HfZrTiNi4As3P (Pm) by r²SCAN => volume 15.1 A^3/atom
RuFe2ZnC (P4/mmm, No. 123), under an applied pressure of 5 GPa by TM => volume 11.1 A^3/atom